Calculated properties

SnCuInAg (space group Pm), -2.4% (001) biaxial strain by DFT-PBEsol -> electronic DOS in a window of about ±0.2 eV centered on the Fermi energy 0.344 states/eV per atom, E(ε) − E(0) 6.429 meV atom⁻¹
HgCdSbCl (space group P3m1) by DFT-PBE -> electronic DOS in a window of about ±0.2 eV centered on the Fermi energy 0.229 states/eV per atom, mean magnitude of the group velocity on the Fermi surface 3.649 10⁵ m/s
MoWSiN (space group Pmm2), +3% strain along the [010] axis, no transverse cell relaxation by DFT (LDA) -> electronic DOS in a window of about ±0.2 eV centered on the Fermi energy 0.413 states/eV per atom, mean magnitude of the group velocity on the Fermi surface 3.777 10⁵ m/s
hcp Hf by DFT-PBE -> electronic DOS in a window of about ±0.2 eV centered on the Fermi energy 0.801 states/eV per atom, mean magnitude of the group velocity on the Fermi surface 3.595 10⁵ m/s
RuHfSr₂O₆ (space group I4/m) by vdW-DF -> electronic DOS in a window of about ±0.2 eV centered on the Fermi energy 0.323 states/eV per atom, spin polarization near the Fermi level -99.40 %, maximum site-projected spin moment 1.345 μB
Ge2TiSbTe5 (space group P3m1), -3% uniaxial strain along [11-20], other dimensions held by rev-vdW-DF2 (remark: doubtful) -> electronic DOS in a window of about ±0.2 eV centered on the Fermi energy 0.394 states/eV per atom, spin polarization near the Fermi level 64.23 %
1T-TaSe₂ (space group P3̄m1), -2% (0001) biaxial strain by PBE+D3(BJ) -> electronic DOS in a window of about ±0.2 eV centered on the Fermi energy 0.452 states/eV per atom, mean magnitude of the group velocity on the Fermi surface 6.297 10⁵ m/s, E(ε) − E(0) 9.022 meV atom⁻¹, average of the two in-plane principal stresses (tension taken as positive) -3.578 GPa
Ir₄YSrC₄ (space group F222) by DFT-PBE -> electronic DOS in a window of about ±0.2 eV centered on the Fermi energy 0.436 states/eV per atom